| formula | space group | functional | remark | result |
|---|---|---|---|---|
| Nb2W2RuC5 | P3m1 | WC | doubtful: it includes the strain energy of another functional's geometry | enthalpy of formation -0.08 eV per atom |
| rubidium potassium silver selenide RbKAg₂Se₂ | P3̄m1 | GGA-PBEsol | - | lowest zone-center optical phonon frequency (negative if imaginary) 41.99 cm⁻¹ |
| rubidium sodium niobium oxide Rb₂NaNbO₄ | I4̄2m | HSE | - | mean atomic volume 21.2 Å^3/atom |
| intermetallic Sc₂AlIn | Fm3̄m | HSE | - | bulk modulus B_0 76 GPa |
| cesium sodium magnesium selenide CsNaMgSe₂ | I4̄m2 | PET-OMAD-S (machine-learned potential) | - | enthalpy of formation -1.16 eV per atom |
| Ca6Si2SO | C2/m | HSE | - | crystallographic density D_x 2.350 g/cm^3; mean NN distance 2.545 Å; unit-cell edge length a 12.06 Å; cell length b 6.926 Å; cell parameter along the c axis 7.040 Å; conventional-cell β 124.1 degrees |
| barium cadmium hydride Ba₂CdH₆ | Fm3̄m | PBEsol+D3(BJ) | without LO-TO splitting | top zone-centre optical mode 1200 cm⁻¹ |
| intermetallic BaSr₃Al₈ | P3m1 | OFR2 | - | density of electronic states g(E) within roughly 0.4 eV on either side of the Fermi level 0.489 states/eV per atom |
| CsClF | I4/mmm | SevenNet-0 (machine-learned potential) | without LO-TO splitting | top zone-centre optical mode 370 cm⁻¹ |
| HfTeHBr | R3m | HSE06+D3(BJ) | without LO-TO splitting | top zone-centre optical mode 1171 cm⁻¹ |
| scandium hafnium zirconium phosphide Sc₃Hf₂ZrP₆ | C2/m | DFT-LDA | doubtful: it includes the strain energy of another functional's geometry | energy relative to the composition-weighted average of ScHfP₂ and ScZrP₂ in their R3̄m forms 0.056 meV atom⁻¹ |
| intermetallic RhCo₄ | R3̄m | PBEsol+DMFT | - | maximum dynamically screened moment of a d shell in the paramagnetic state 0.854 μB; max. instantaneous d moment 1.660 μB; quasiparticle mass enhancement 2.277 |